DFT results

Crystal  Functional  Remark  0 K thermochemical limit for the reaction [eV]
gas-phase dissociative ionization e⁻ + GaMe3(NHMe2) → GaMe2(NHMe2)⁺ + CH3 + 2 e⁻  B2GP-PLYP-D3(BJ)//ωB97X-D3(BJ)  not checked against measurements  8.00
the gas-phase dissociative ionization e⁻ + HfF4(PMe3) → HfF4 + PMe3⁺ + 2 e⁻  B2GP-PLYP-D3(BJ)//ωB97X-D3(BJ)  not checked against measurements  8.71
the gas-phase ion-pair formation e⁻ + GaCl(OH2) → Ga(OH2)⁺ + Cl⁻ + e⁻  r²SCAN-D4//ωB97X-D3(BJ)  not checked against measurements  6.58
the gas-phase ion-pair formation e⁻ + PS → P⁺ + S⁻ + e⁻  ωB97M-V//ωB97X-D3(BJ)  not checked against measurements  12.73